DFT results

formula & case & theory & remark & net s spin on the atom (in its PAW sphere) [electrons] & net p spin on the atom (in its PAW sphere) [electrons] & net d spin on the atom (in its PAW sphere) [electrons] \\
\hline
a-InGaZnO$_{4}$ at a low density of 4.75 g/cm³ & Zn atom (neighbours O at 1.90, 1.93 and 1.94 Å; H at 1.76 Å; nearest metal Zn at 2.92 Å; 1.76 Å from the defect) at interstitial H (charge 0; as H on metal; nearest metals Zn at 1.8 Å, Zn at 1.8 Å, In at 2.7 Å, Ga at 2.9 Å and In at 3.1 Å) & LAK on r2SCAN geometries & a learned potential made the glass; the structure isn't a minimum in HSE06; this form is never the stable one in HSE06 & -0.002 & 0.019 & 0.050 \\